Calculated properties

HSE06 gives a neutral silicon vacancy defect (Vac_Si) in Ir2PdSi2 [P4/mbm] (40-atom cell, from the pure elements) (remark: doubtful: it includes the strain energy of another functional's geometry) a defect formation energy of 2.82 eV.

r2SCAN predicts that a neutral nickel-on-rhenium antisite defect (Ni_Re) in NiRe2O8 [P-3m1] (33-atom cell) has a net spin magnetisation per cell of 7 μ_B and a max. atomic spin moment m_s of 1.703 μ_B.

LDA gives epsilon-TaN [P-62m] a mean density of states in a window of roughly ±0.4 eV centred on E_F of 0.120 states/eV per atom.

MEAM (force field) gives Mn2Fe2Co3 [I4/mmm] an average volume per atom of 11.6 Å^3/atom.

HSE06 predicts that a neutral gallium vacancy defect (Vac_Ga) (next to 1 As and 3 P) in Ga3P2As [Pmn21] (24-atom cell, from the pure elements) (remark: doubtful: it includes the strain energy of another functional's geometry) has a defect formation energy of 5.00 eV.

HSE12 predicts that the (110) Ca2LaCu4Ga2 surface [C2/m] (7.8 Å film) (remark: doubtful: it includes the strain energy of another functional's geometry) has a surface energy of 1.08 J/m^2.

r²SCAN+SOC gives the (100) W5Mo7 surface [C2/m] (6.7 Å film) (remark: doubtful: it includes the strain energy of another functional's geometry) a surface energy of 3.34 J/m^2.

rVV10 gives Pb substituting for Bi in SrBi2S4 [R-3m] (1 in 8) (remark: doubtful: the moment doesn't fit the electron count, so bands are partly filled on this k-mesh) a net spin magnetisation per cell of 0.778 μ_B and a max. atomic spin moment m_s of 0.136 μ_B.

SevenNet-l3i5 (machine-learned potential) gives the (010) GeSiC surface [Cm] (5.0 Å film) a surface energy of 0.81 J/m^2.

PET-OMat-S (machine-learned potential) predicts that Au2InSn [R3m] has an average volume per atom of 23.9 Å^3/atom.

MGGAC gives Ca3Y3P3Te2S [Cm] a harmonic average of the effective mass of holes over crystal directions of 0.493 m₀.

HSE06 predicts that Y2Pt2In3 [C2/m] (remark: doubtful: it includes the strain energy of another functional's geometry) has a formation energy from the elements of -0.95 eV atom⁻¹.

HSE03 gives an oxygen-on-nitrogen substitution (O_N) in Sc3GeN2 [P63/mmc] (1 in 12) a mean density of states in a window of roughly ±0.4 eV centred on E_F of 0.195 states/eV per atom.

r2SCAN predicts that LaNi2PN [Cmcm] has a mean density of states in a window of roughly ±0.4 eV centred on E_F of 0.620 states/eV per atom.

HSE06 predicts that the (101) Au5Ag4Ge surface [P4/mmm] (5.7 Å film) has a mean density of states in a window of roughly ±0.2 eV centred on E_F of 0.199 states/eV per atom.

PBEsol gives the (001) surface of TiAgIn [C2/m] (9.6 Å film) (remark: doubtful: a label or description may not fit the structure that was computed) a mean density of states in a window of roughly ±0.2 eV centred on E_F of 0.757 states/eV per atom, a spin polarization around the Fermi energy of 1.42 % and a max. atomic spin moment m_s of 1.098 μ_B.